1. germanium-doped c-BN (F-43m) (Ge on 3.12% of B sites, 2.7×10²¹ Ge atoms per cm³), non-SOC calculation, ordered array of neutral impurities, host at its undoped r2SCAN lattice constants: HSE06 on r2SCAN geometries (remark: not checked against measurements) shift of the valence band maximum on doping, referenced to the host atomic cores -0.080 eV, Bloch character retained by the valence band edge 98 %, fraction of the valence band edge state on germanium 0.9 %, dopant-induced CB edge shift (host-core reference) -0.331 eV, band-unfolding weight of the CBM state 98 %, Ge character of the CBM 9.7 %
2. amorphous HfO2 at zero adsorbate coverage, etch step CH3F(g) → CH3 (on 1 O) + F (on 1 Hf), with the surface's O-Hf formed, and Hf-O parted (CH3F breaking its C-F bond), 1.19 nm^2 surface supercell: HSE06-D3(BJ)//r2SCAN+rVV10 (remark: not checked against measurements; one patch of a glass that a learned potential made) pre-reaction adsorption energy, negative for a bound state -0.96 eV, reaction energy from the separated reactants to the product -1.90 eV
3. hydrogen-doped c-SrTiO3 (Pm-3m) (H on 2.08% of O sites, 1.0×10²¹ H atoms per cm³), non-SOC calculation, ordered array of neutral impurities, host at its undoped r2SCAN lattice constants: HSE06 on r2SCAN geometries (remark: not checked against measurements) shift of the valence band maximum on doping, referenced to the host atomic cores -0.071 eV, Bloch character retained by the valence band edge 94 %, fraction of the valence band edge state on hydrogen 0.0 %, dopant-induced CB edge shift (host-core reference) 0.053 eV, band-unfolding weight of the CBM state 99 %, H character of the CBM 0.0 %
4. atomic H adsorbed on Al-terminated D023-ZrAl3(110): RPBE//rev-vdW-DF2 (remark: the same calculation in rev-vdW-DF2 missed its lab check) E_form (ref. H2(g)) -0.18 eV
5. cubic Ni (Fm-3m), interstitial P diffusion, FM state, at the energy maximum along the 3D migration path, P 6-fold coordinated to Ni: RPBE ħω of P (softer of two modes perpendicular to the path, fixed host) 41 meV, vibrational quantum of P for the higher of two modes orthogonal to the reaction coordinate (rigid host) 73 meV
6. rutile GeO2 (P42/mnm), As on Ge's site next to As on Ge's site, charge +1, spin 1/2, about C2v symmetry, nucleus: O with 2 Ge at 1.87 to 1.88 Å and 1 As at 1.94 Å, 1.94 Å from the atom with the most spin, mean of 2 alike: r2SCAN on HSE06 geometries (remark: this charge is never the stable one) ¹⁷O NQCC 8.21 MHz, spin density integrated over the atom's Voronoi cell 0.069 electrons
7. H-covered Ge(111) with one adatom bound to each topmost Ge, etch step (*Ge)GeF3 + HCl(g) → *GeH + GeClF3(g) (HCl breaking the last Ge-Ge back bond; once the site has reacted with 2 HF), supercell cross-section 1.25 nm²: transition-state theory on HSE06-D3(BJ)//r2SCAN+rVV10 (remark: r2SCAN+rVV10 missed its lab check on barriers; its electronic state is in doubt) decadic logarithm of the barrier-crossing frequency per vacant site in s⁻¹ from the gas at 1 Torr and 25 °C -26.7, decadic logarithm of the barrier-crossing frequency per vacant site in s⁻¹ from the gas at 1 Torr and 250 °C -13.9, decadic logarithm of the barrier-crossing frequency per vacant site in s⁻¹ from the gas at 1 Torr and 600 °C -6.9, log10(k/s⁻¹) for barrier crossing from the adsorbed state at 25 °C -22.4, log10(k/s⁻¹) for barrier crossing from the adsorbed state at 250 °C -7.5, log10(k/s⁻¹) for barrier crossing from the adsorbed state at 600 °C 0.5
8. bare GaAs(110) surface, band of the Ga-N stretch of N bonded to two C and Ga (mixed with the skeletal bend at N bonded to two C and Ga; the higher in wavenumber of 2 such; one mode per cell) at the reacting site after the step SiMe3(NMe2) → SiMe3* + NMe2*, supercell cross-section 1.4 nm²: PBEsol (remark: not checked against measurements; the product may have lower forms; rough, from few k-points) in-plane infrared intensity I_x + I_y per cell 10 km/mol
9. substrate-free ZrO2 film with a thickness of 6 cation layers, cut parallel to the (010) plane of the polar Pca21 crystal, c-polar, clean 2×1 slab cell, 1 Si substituting Zr per 54 Å² cell, dopants mid-film: r2SCAN on r2SCAN+rVV10 geometries (remark: not checked against measurements) solution energy with α-cristobalite consumed and monoclinic ZrO2 released 0.800 eV per Si, abs. change in face-to-face E_vac offset (doped vs. undoped) 0.09 eV
10. amorphous Si2N2O with 1.7 NH2, 3.4 OH and 3.4 NH per nm², recoil ejection of Si(OH) from the surface, kick along the outward normal to the group Si(OH) as a whole, which has 1 Si-O and 2 Si-N bonds to the surface and whose Si lies 2.26 Å below the highest atom, 1.18 nm² cell at 0 K, one trajectory after a recoil of 21.47 eV: r2SCAN molecular dynamics (remark: a learned potential made the glass) angle of its flight from the normal (as the fragment of 1 Si, 1 N, 2 H and 1 O comes clear) 38 degrees, kinetic energy of its lateral motion (as the fragment of 1 Si, 1 N, 2 H and 1 O comes clear) 1.19 eV, kinetic energy of its rotation and vibration (as the fragment of 1 Si, 1 N, 2 H and 1 O comes clear) 1.30 eV, kinetic energy of the slab (as the fragment of 1 Si, 1 N, 2 H and 1 O comes clear) 3.43 eV, largest displacement in the slab (as the fragment of 1 Si, 1 N, 2 H and 1 O comes clear) 2.54 Å
11. amorphous In-Ga-Zn oxide (In:Ga:Zn = 4:2:3), Zn atom (bonded to 5 O; 3.15 Å from the defect) at an O vacancy holding one H (charge -1; as H on metal; the missing O was bonded to 3 In and 1 Zn; nearest metals In at 2.0 Å, In at 2.0 Å, Zn at 2.3 Å, In at 2.7 Å and Zn at 3.2 Å): HSE06 on r2SCAN geometries (remark: such values missed their lab check; a learned potential made the glass; it may ionize in a larger cell; metals trap two of the electrons, and in HSE06 such forms are almost never as stable as charge +1; the sign means little, as η is near 1) ⁶⁷Zn quadrupole coupling constant (C_Q) -14.2 MHz
12. one F atom replacing one O atom in amorphous Ga-Zn oxide (Ga:Zn atomic ratio 5:1), in place of an O atom that had two Ga neighbors at 1.84 and 1.86 Å and one Zn neighbor at 2.03 Å: DD-PBE0 (remark: a learned potential made the glass; not checked against measurements; one site in one model; one of its charges may have a lower form; the ion has left its site, so it's more like an interstitial near a neutral vacancy; it settled at another place or with other bonds) (+/-) CTL below the CBM 0.59 eV
13. amorphous GaZnO_x (Ga/Zn = 2/1), Ga atom (bonded to 4 O; 3.42 Å from the defect) at an O vacancy with one H 2.8 Å away (charge -1; as H on metal; the missing O was bonded to 2 Ga and 1 Zn; the metals nearest to the vacant site are Ga at 1.5 Å, Ga at 1.5 Å, Zn at 2.6 Å, Ga at 3.5 Å and Zn at 3.5 Å): LAK on r2SCAN geometries (remark: such values missed their lab check; a learned potential made the glass; metals trap two of the electrons) ⁷¹Ga quadrupole coupling constant (C_Q) -20.9 MHz
14. tetragonal SiO2 (P4_2/mnm), cleavage fracture on (100) planes, tetragonal rutile structure, split between adjacent oxygen planes spaced 0.47 Å apart: HSE06 on r2SCAN geometries (remark: not checked against measurements) relaxed work of separation W_sep in the 1×1 surface cell (both surfaces combined) 2.38 J m⁻²
15. surface reaction TaBr5_ad → TaBr4_ad + Br_ad on Si-terminated TaSi2(10-12) in the presence of 13.8 coadsorbed H per nm², cell cross-section 1.53 nm^2: rev-vdW-DF2 (remark: this method missed its lab check on clean surfaces' barriers; any barrier to entering the layer is left out) transition-state energy referenced to the vapor-phase reactant -0.41 eV
16. reaction CH3OH* → CH3* + OH* on Ir(111) precovered with 3.1 acac per nm², 1.61 nm² cell, acac: acetylacetonate: harmonic transition-state theory on optB88-vdW//rev-vdW-DF2 (remark: the same calculation in rev-vdW-DF2 missed its lab check on clean surfaces' barriers; the layer has a lower arrangement that the search missed; the search may have missed a lower arrangement of the layer; only an estimate, as no saddle converged) base-10 logarithm of the forward reaction rate constant in s⁻¹ at 200 °C -5.9, base-10 logarithm of the forward reaction rate constant in s⁻¹ at 300 °C -3.0, base-10 logarithm of the forward reaction rate constant in s⁻¹ at 400 °C -0.9, common logarithm of the reaction probability per surface collision from the gas phase at 300 °C, layer blocking not included -14.6
17. bare Pnma-NiSi(010) (shortest cell edge along b), surface Si atom (bonded to 6 Ni and Si, and to Ti of the adsorbate; 1.4 Å below the adsorbate-free surface's top heavy atom) beside reacted TiI4 (split into I2Ti (on Ni and Si), I (on Si) and I (on Ni)), adsorbed at a surface density of 0.89 × 10¹⁴ per cm²: r2SCAN on r2SCAN+rVV10 geometries (remark: the thin slab distorts; the surface is metastable, as it has a lower form; other products may be lower) ground-state Bader charge of Si 0.34 e, q_Bader(Si) with the core hole (hole charge included) -0.45 e
18. bixbyite In2O3, complex formed by an O self-interstitial and a Sn-on-In substitution, charge +1, C1 symmetry, local vibrational mode: the only one found about its light atoms, mainly a stretch of O-O: PBEsol at r2SCAN's lattice (remark: its lab check passed, but had no case like this) harmonic wavenumber 920 cm-1
19. 4H-SiC, complex formed by a vacancy on the C sublattice and a B-on-C substitution, kk configuration on C sites, total magnetic moment 1 μ_B for q = 0 and 0 μ_B for q = -1: HISS + one-dimensional multiphonon theory with HSE06 coupling (remark: from an extrapolated curve; other routes probably dominate; such values missed their lab check badly, and real capture can be far faster) hole capture cross section by direct multiphonon emission at 300 K for the defect in charge state -1 1e-20 cm²
20. cubic Ga3AlP4 (P-43m), Mo-on-Ga substitution, ordered alloy, under the most favorable growth conditions for the defect, Δμ_Mo = -0.47 eV and Δμ_Ga = -0.1 eV relative to the elemental phases: r2SCAN with HSE06 band edges (remark: an unsure finite-size correction; not checked against measurements) formation energy (charge +3, Fermi level at VBM) 2.76 eV
21. Ge at the [001] Σ13 (510) symmetric tilt grain boundary in bcc Mo, solute on the most highly compressed Mo site, 0.76 nm² of boundary per solute atom: r2SCAN (remark: this method missed its lab check) ΔE_seg (bulk Mo substitutional reference, negative = exothermic segregation) -0.55 eV
22. tetragonal PbZr0.5Ti0.5O3(001) thin film (space group P4mm) with chromium (001) top and bottom electrodes shorted together, 17 cation planes thick, ending in PbO, ordered alloy, bcc Cr strained to fit the film, abrupt single-domain model, planes counted from the interface that the polarization points away from: r2SCAN+rVV10 (remark: not checked against measurements) layer-projected DOS at the Fermi energy, cation layer 13 0.00054 per eV per cation, layer-projected DOS at the Fermi energy, cation layer 14 0.0019 per eV per cation, layer-projected DOS at the Fermi energy, cation layer 15 0.011 per eV per cation, layer-projected DOS at the Fermi energy, cation layer 16 0.28 per eV per cation, layer-projected DOS at the Fermi energy, cation layer 17 0.16 per eV per cation
23. cubic Rh (Fm-3m), Ru randomly substituted for Rh, N_defects/N_sites = 12.0/100, static ions, directional average: PBEsol + Kubo-Greenwood residual resistivity ρ_0 5.0 micro-ohm cm, residual resistivity per unit defect concentration 0.42 μΩ cm per % of sites
24. [TiO(C2H3NO2)(OH)2]²⁻ dissolved in water, distorted square pyramidal, singlet, ligand bound by 1 O on N and 1 carbonyl O; ligand, in any protonation state: acetohydroxamate: ωB97M-V/SMD//B3LYP-D4 with no outer waters Wiberg bond order from Ti to the ligand's O on N 0.60, WBI(Ti–O), ligand carbonyl 0.43, Wiberg bond index between titanium and the oxo oxygen 1.62, minimum titanium–hydroxide Wiberg bond index 0.64, highest WBI among the Ti–OH bonds 0.71
25. substitutional phosphorus impurity at the Σ5 (210)[001] symmetric tilt grain boundary in face-centered cubic copper, P at one atom per 0.14 nm² of GB, loading along the GB normal at 0 K, no Poisson relaxation, 30-site bicrystal cell, narrowest dimension 3.6 Å, GB separation 12 Å, strain from clean bicrystal length L_0, σ > 0 in tension: PBEsol normal stress at 12% strain 14.1 GPa, normal stress at 15% strain 12.3 GPa, normal stress at 18% strain 14.0 GPa
26. gaseous Co(EtCp)F, name: (ethylcyclopentadienyl)fluorocobalt: ωB97M-V//ωB97X-D3(BJ) (remark: not checked against measurements) EA_v 1.04 eV, adiabatic electron affinity 1.19 eV, vertical detachment energy (VDE) of the anion 1.21 eV
27. clean Si0.5Ge0.5(100) with the p(2×2) buckled-dimer reconstruction, one impact of a neutral 50 eV Ar atom, impact at θ_i = 75°, aimed 1.37 Å off Ge lying 1.4 Å below the top and 1.78 Å off Si lying 0.9 Å below the top, slab held at 0 K, depths counted downward from the highest host atom, negative above it: r2SCAN molecular dynamics (remark: one trajectory, not a mean) potential energy gained by the system at time 25.9 fs -0.02 eV, potential energy gained by the system at time 30.1 fs -0.04 eV, potential energy gained by the system at time 72 fs 0.34 eV, potential energy gained by the system at time 99.5 fs 5.45 eV, potential energy gained by the system at time 111 fs 2.02 eV, potential energy gained by the system at time 158.6 fs 3.36 eV
28. O vacancy beside 2 Y dopants that replace 2 Hf near the m-HfO2(001)/amorphous SiO2 interface, 0.2 Å inside the m-HfO2 layer, measured from interface 1: HISS (remark: one site in one model; a metastable level in HSE06; the defect moves or rebonds away from this site; the same calculation in HSE06 missed its lab check) trap energy above the monoclinic HfO2 valence band, +1/0 transition 0.08 eV
29. amorphous LaAlO3, one H2O molecule: transition-state theory on r2SCAN on r2SCAN+rVV10 geometries (remark: not checked against measurements; a learned potential made the glass; may hold only below about 10^-5 Pa; for the intact gas, which may also react with the glass; may be too low, as a cell with no path isn't counted; uncertain by an order of magnitude or more; a real film may be far more permeable; in some cells the gas reacts beyond the saddle, or one of the path's saddles is unconfirmed, so the barrier may be too low, or a lower path may be missing) lg permeability (mol m⁻¹ s⁻¹ Pa⁻¹), dilute gas, T = 25 °C, median from one cell -47.4
30. gaseous Hhfac, name: hexafluoroacetylacetone (enol): G0W0@ωB97X-D3(BJ)//ωB97X-D3(BJ) binding energy of occupied level 7 counted down from the HOMO, degenerate levels counted once 15.8 eV, binding energy of occupied level 8 counted down from the HOMO, degenerate levels counted once 16.4 eV, binding energy of occupied level 9 counted down from the HOMO, degenerate levels counted once 16.5 eV, binding energy of occupied level 10 counted down from the HOMO, degenerate levels counted once 17.4 eV, binding energy of occupied level 11 counted down from the HOMO, degenerate levels counted once 17.4 eV, binding energy of occupied level 12 counted down from the HOMO, degenerate levels counted once 18.0 eV
31. first intermediate in the aqueous cleavage of the Si-O bond of SiF3-OAl(OH)3⁻ (a cluster model of a silicate of Al) by acid hydrolysis with H3O⁺, 3 further explicit waters, etchant at 1 mol/L, associative path; at this point: adduct: ωB97M-V/SMD//B3LYP-D4 Wiberg index of the scissile Si–O bond to the leaving group 0.78, intrinsic atomic orbital partial charge on the central silicon atom 1.98 e, partial charge on the leaving oxygen from intrinsic atomic orbital analysis -1.08 e
32. gas-phase reaction Mo(cyclo[CH2CHCHCHCHCHCH])(CO)2 + Si(CH3)(OSiH3)3 → Mo(cyclo[CH2CHCHCHCHCHCH])(Si(OSiH3)3)(CH3)(CO)2, second reactant: a molecular model of a methyl; surface modeled: a low-k organosilicate: r2SCAN-D4//ωB97X-D3(BJ) (remark: not checked against measurements; the path may end in a higher isomer of the product) ΔH of reaction at 298 K -19.5 kJ/mol